We ran PBEsol on zirconium (Fm-3m, cubic) and found that its density of states within about 0.4 eV of the Fermi level is 1.399 states/eV per atom.

We ran r2SCAN+rVV10 on Pt substituting for Ni in Pd3Ni3In14 (R3m) (1 in 6) and found that its density of states within about 0.4 eV of the Fermi level is 0.244 states/eV per atom.

We ran PBEsol on Rh replacing Co (8-fold site) in Al8Co3Cu2 (Cmmm, orthorhombic) (sublattice concentration 1/6) and found that its density of states within about 0.4 eV of the Fermi level is 0.367 states/eV per atom.

When Ru replacing Rh in Fe5Pt2Rh (I4/mmm, tetragonal) (sublattice concentration 1/4) is calculated with r2SCAN, the density of states within about 0.4 eV of the Fermi level is 0.844 states/eV per atom, the spin polarisation near the Fermi level is -48.26 %, the net spin moment of the cell is 64.96 μB and the largest spin moment on one atom is 3.041 μB.